DFT results

Compound  Case  Method  Remark  Vertical level above valence band of 4H-SiC (charge +1 to 0) [eV]  Relaxation energy after the vertical transition (charge +1 to 0) [eV]  Relaxation energy after the vertical transition (charge 0 to +1) [eV]  Mass-weighted displacement ΔQ between the charge states (+1/0) [amu^½ Å]
interstitial C defect in the near-interface region of a SiO₂/4H-SiC(11̄00) stack  1.1 Å into amorphous SiO₂ from interface 1, bonded to 1 C + 1 O at charge +2 and to 1 O + 2 Si at charge -2  HSE  one site in one model; includes a wider rearrangement of the stack; its rebonding leaves an atom further out short of a bond; the defect moves or rebonds away from this site; its depth differs with its charge; this method missed its lab check; includes rebonding  1.85  0.23  0.84  27.2